Crystal	Symmetry	System	Functional	Remark	Isotropic ²⁷Al hyperfine coupling a [MHz]	Axial ²⁷Al hyperfine coupling b (A∥ = a + 2b) [MHz]
α-Al2O3	R-3c	Re on Al's site, charge +2, spin 1, about C1 symmetry, nucleus: Al with 6 O at 1.81 to 2.05 Å, 2.9 Å from the atom with the most spin	DD-PBE0 on HSE06 geometries	the isotropic part lacks core polarization	8.24	0.95
wurtzite AlN	P63mc	Li on Al's site next to Zn on Al's site, charge 0, spin 3/2, about Cs symmetry, nucleus: Al with 4 N at 1.86 to 1.89 Å, 3.82 Å from the atom with the most spin, mean of 2 alike	r2SCAN on HSE06 geometries	the isotropic part lacks core polarization	-8.69	0.32
α-quartz GeO2	P3121	Al on Ge's site next to interstitial H, charge +1, spin 1/2, about C1 symmetry, nucleus: Al with 4 O at 1.69 to 1.82 Å, part of the defect, 1.82 Å from the atom with the most spin	r2SCAN on HSE06 geometries	HSE06, which gave the structure, may spread the hole too far; the isotropic part lacks core polarization	-30.6	0.59
hexagonal BN	-	point defect Al_B, at the measured lattice, charge -1, spin 1/2, about Cs symmetry, nucleus: Al with 3 N at 1.78 to 1.79 Å, part of the defect, 2.42 Å from the atom with the most spin	DD-PBE0 on HSE06 geometries	this charge is never the stable one; the isotropic part lacks core polarization	377	28.8